Simulation summary

formula	method	shortest bond from adsorbate I to surface Nb [Å]	shortest bond from adsorbate I to surface Si [Å]	longest Br-Si bond length within the adsorbate [Å]	Si-I bond length within the adsorbate [Å]
SiBr₃I on the Si-terminated (101̄2) surface of NbSi₂	rev-vdW-DF2	2.98	3.12	2.24	2.57